First-principles data

[r2SCAN meta-GGA] Pd4Au3Sb in I4/mmm, tetragonal: Sb 5p orbital occupancy per atom = 3.2, DOS-weighted average of E − EF over occupied Sb 5p states = -4.66 eV